DFT results

[r2SCAN meta-GGA] Tl_Au at the fcc Au Σ9 (221)[1-10] symmetric tilt grain boundary, one Tl atom per 0.51 nm² of boundary, pulled along its normal at 0 K with the lateral lattice held, 76-site bicrystal 5.8 Å across at its narrowest with boundaries 13 Å apart, strain counted from the clean bicrystal's length: Au–Au distance across the most strained bond at 0% strain = 2.98 Å, largest inscribed sphere radius at 0% strain, with atoms treated as points = 2.3 Å